CdZnIn₄O₈ [R3m] (+1.6% biaxial strain in the (0001) plane, other dimensions held) was studied in DFT (r2SCAN), where its lowest zone-center optical phonon frequency (negative if imaginary) equals 75.80 1/cm.

Within rVV10, ZrSSe [P2₁/m] (-1.5% biaxial strain in the (100) plane) is found to have a cell volume per atom of 24 Å3/atom.